Calculated properties

rev-vdW-DF2 gives HI* → H* + I* on mixed Al/Co-terminated CoAl(110), I-precovered at 3.3 per nm² (simulation cell of 0.91 nm² in the surface plane) (remark: this method missed its lab check on clean surfaces' barriers; the saddle is mainly another motion than the bond's breaking) an activation barrier from the adsorbed reactant of 0.02 eV and a reverse activation barrier from the separately adsorbed products of 2.47 eV. optB88-vdW//rev-vdW-DF2 predicts that the conversion of surface-bound HCOOH to surface-bound CHOH and one O adatom on Mo(110) with acac preadsorbed at an areal density of 2.3 nm⁻² (1.75 nm² cell, acac: acetylacetonate) (remark: the same calculation in rev-vdW-DF2 missed its lab check on clean surfaces' barriers; the layer has a lower arrangement that the search missed) has an activation barrier from the adsorbed reactant of 0.06 eV and a reverse activation barrier from the separately adsorbed products of 1.44 eV. RPBE//rev-vdW-DF2 gives the reaction H2* → 2 H* on Al-terminated D023-ZrAl3(110) (remark: DFT didn't follow the whole path) an activation barrier from the adsorbed reactant of 0.65 eV and an energy of the transition state relative to the gas-phase reactant of 0.66 eV. RPBE//rev-vdW-DF2 predicts that the reaction Ir(EtCp)(chd)* → Ir(cyclo[CH2CHCHCHCHCH])(EtCp)* + H* on Ir(100) (chd: 1,3-cyclohexadiene) (remark: an adsorbed state has a lower form, perhaps behind a barrier) has an activation barrier from the adsorbed reactant of 0.73 eV. r2SCAN+rVV10//rev-vdW-DF2 predicts that the reaction AlH(CH3)2* → AlH(CH3)* + CH3* on Al/Sc-terminated Al3Sc(111) precovered with 5.2 I per nm² (1.16 nm² cell) (remark: the same calculation in rev-vdW-DF2 missed its lab check on clean surfaces' barriers; an adsorbed state may be short-lived; only an estimate, as no saddle converged) has an activation barrier from the adsorbed reactant of 0.77 eV. RPBE//rev-vdW-DF2 predicts that the MoSi2(110) surface step SiI3N(CH3)2(a) → SiI2N(CH3)2(a) + I(a) (tetragonal phase, Mo/Si-terminated) (remark: only an estimate, as no saddle converged; further bonds break past the saddle) has an activation barrier from the adsorbed reactant of 0.15 eV and an energy of the transition state relative to the gas-phase reactant of -0.91 eV. rev-vdW-DF2 gives the dissociation of SiH2N(C(CH3)(NCH3))(CH3)* into Me-amd* and SiH2* on Co/Si-terminated CoSi2(110) (Me-amd: N,N'-dimethylacetamidinate) (remark: this method missed its lab check) an activation barrier from the adsorbed reactant of 0.43 eV. r2SCAN+rVV10//rev-vdW-DF2 gives the reaction Ta(Cp)* → Ta* + (Cp)* on Si-terminated TaSi2(10-12) precovered with 15.7 Si per nm² (simulation cell of 1.53 nm² in the surface plane) (remark: the same calculation in rev-vdW-DF2 missed its lab check on clean surfaces' barriers; the surface itself rearranges; the layer has a lower arrangement that the search missed; the layer is metastable; DFT didn't follow the whole path) an activation barrier from the adsorbed reactant of 3.63 eV. RPBE//rev-vdW-DF2 gives the reaction NiCp(NO)* → Ni(Cp)* + NO* on Ni/Si-terminated NiSi(111) precovered with 2.6 H per nm² (simulation cell of 1.16 nm² in the surface plane) (remark: the layer rearranges into a higher form than its reference, and a lower one may exist) an activation barrier from the adsorbed reactant of 0.00 eV, an energy of the transition state relative to the gas-phase reactant of -0.51 eV and an energy of the transition state less that on the clean surface, both relative to the gas of 0.50 eV. optB88-vdW//rev-vdW-DF2 predicts that dissociation of adsorbed Si2H6 into SiH3SiH2* and H* on Si-terminated Mo3Si(110) bearing 3.7 N(CH3)2 per nm² (simulation cell of 1.35 nm² in the surface plane) (remark: the same calculation in rev-vdW-DF2 missed its lab check on clean surfaces' barriers; the layer rearranges into a higher form than its reference, and a lower one may exist; an adsorbate has partly split; an adsorbed state may be short-lived; the saddle has no imaginary mode on a rigid slab; the search may have missed a lower arrangement of the layer) has an activation barrier from the adsorbed reactant of 0.27 eV. RPBE//rev-vdW-DF2 gives H2O2* dissociation to OOH* + H* on O/Rh(111) with 11.9 O atoms/nm² (simulation cell of 1.01 nm² in the surface plane) an activation barrier from the adsorbed reactant of 1.23 eV and an energy of the transition state relative to the gas-phase reactant of 1.18 eV. r2SCAN+rVV10//rev-vdW-DF2 gives the reaction Ru(EtCp)2* → Ru(EtCp)* + (EtCp)* on Ru(10-15) precovered with 1.2 (EtCp) per nm² (simulation cell of 1.69 nm² in the surface plane) (remark: the same calculation in rev-vdW-DF2 missed its lab check on clean surfaces' barriers; an adsorbate's ring lies on the surface, and has nearly left its metal; an adsorbed state may be short-lived; the barrier may be far too high, as the path may not begin at the reactant's lowest pose) an activation barrier from the adsorbed reactant of 0.37 eV. RPBE//rev-vdW-DF2 gives the elementary step SiHI3* + * → SiHI2* + I* on Mo5Si3(110) with Si termination (remark: it probably has a faster way to split; DFT didn't follow the whole path; the reactant is unbound in this method, so this means little) an activation barrier from the adsorbed reactant of 0.27 eV. optB88-vdW//rev-vdW-DF2 gives the reaction Ti(CH2)(CH3)Cp2* → Ti(CH3)Cp2* + CH2* on Si/Ti-terminated C54-TiSi2(131) (axes a < b < c) (remark: the same calculation in rev-vdW-DF2 missed its lab check; an adsorbate's ring lies on the surface, and has nearly left its metal; a lower path, on which other bonds change too, may exist) an activation barrier from the adsorbed reactant of 1.02 eV. rev-vdW-DF2 gives the surface step WCl_ads → W_ads + Cl_ads on tetragonal WSi2(112) (Si-terminated) with 12.1 Si per nm² preadsorbed (simulation cell of 1.24 nm² in the surface plane) (remark: this method missed its lab check on clean surfaces' barriers; the surface itself rearranges) an activation barrier from the adsorbed reactant of 0.49 eV and an energy of the transition state less that on the clean surface, both relative to the gas of -0.69 eV. r2SCAN+rVV10//rev-vdW-DF2 gives the reaction Co(CO)3(NO)* → Co(CO)3* + NO* on Co/Si-terminated CoSi(100) precovered with 13.7 Si per nm² (1.17 nm² cell) (remark: the same calculation in rev-vdW-DF2 missed its lab check on clean surfaces' barriers; an adsorbed state may be short-lived; the surface itself rearranges; the slab's lower magnetic state isn't used) an activation barrier from the adsorbed reactant of 0.49 eV. rev-vdW-DF2 predicts that the reaction CO* → C* + O* on Ni-terminated δ-Ni2Si(100) (axes b < a < c) precovered with 5.7 CO per nm² (simulation cell of 1.05 nm² in the surface plane) (remark: this method missed its lab check on clean surfaces' barriers) has an activation barrier from the adsorbed reactant of 2.10 eV, a reverse activation barrier from the separately adsorbed products of 0.63 eV, an energy of the transition state relative to the gas-phase reactant of 0.61 eV and an energy of the transition state less that on the clean surface, both relative to the gas of 0.16 eV. RPBE//rev-vdW-DF2 gives dissociation of adsorbed P(CH3)2 into adsorbed PCH3 and CH3 on Al/Cu-terminated η2-CuAl(001) (axis setting b < c < a) an activation barrier from the adsorbed reactant of 1.84 eV. rev-vdW-DF2 gives the reaction Al(N(CH3)2)(Me-amd)* → Al(N(CH3)2)* + Me-amd* on Al/Cu-terminated θ-CuAl2(101) (Me-amd: N,N'-dimethylacetamidinate) (remark: this method missed its lab check; the saddle has no imaginary mode on a rigid slab) an activation barrier from the adsorbed reactant of 0.99 eV. r2SCAN+rVV10//rev-vdW-DF2 predicts that the surface reaction NiCl2(ads) → NiCl(ads) + Cl(ads) on Al/Ni-terminated NiAl(110) initially covered with CH3CH(CH2)CH3 at 3.2 per nm² (simulation cell of 0.94 nm² in the surface plane) (remark: the same calculation in rev-vdW-DF2 missed its lab check on clean surfaces' barriers; it may split as it lands) has an activation barrier from the adsorbed reactant of 0.33 eV. RPBE//rev-vdW-DF2 gives the reaction H2* → 2 H* on Al-terminated γ-TiAl(110) precovered with 4.4 N(CH3)2 per nm² (simulation cell of 1.37 nm² in the surface plane) (remark: the saddle is mainly another motion than the bond's breaking; the reactant is unbound in this method, so this means little) an activation barrier from the adsorbed reactant of 0.77 eV. rev-vdW-DF2 predicts that the reaction Rh(C2H4)2* → Rh(C2H4)* + C2H4* on Al/Rh-terminated RhAl(110) precovered with 5.9 AlCl per nm² (1.01 nm² cell) (remark: this method missed its lab check on clean surfaces' barriers; the barrier may be too high, as the path starts above the reactants' lowest state; the layer rearranges into a higher form than its reference, and a lower one may exist; the barrier may be too low, as DFT didn't follow the whole path) has an activation barrier from the adsorbed reactant of 2.73 eV and an energy of the transition state less that on the clean surface, both relative to the gas of 1.32 eV. optB88-vdW//rev-vdW-DF2 predicts that the reaction CHCHCHCHCCH* → CHCHCH* + CHCCH* on Hf/N-terminated HfN(100) (remark: the same calculation in rev-vdW-DF2 missed its lab check) has an activation barrier from the adsorbed reactant of 1.27 eV. RPBE//rev-vdW-DF2 predicts that the reaction Ru(CH3C(O)CHC(CH2)O)* → Ru* + CH3C(O)CHC(CH2)O* on Al/Ru-terminated RuAl(110) (remark: the saddle has no imaginary mode on a rigid slab) has an activation barrier from the adsorbed reactant of 0.79 eV. rev-vdW-DF2 predicts that SiCl2F* scission to SiCl2* + F* on Si-terminated ZrSi2 (021) (axis convention c < a < b) (remark: this method missed its lab check) has an activation barrier from the adsorbed reactant of 0.88 eV.